First-principles data

| crystal | space group | functional | computed band gap [eV] |
|---|---|---|---|
| tetragonal Li1 P1 Te4 Zn1 | I-4 | HSE06 | 1.07 |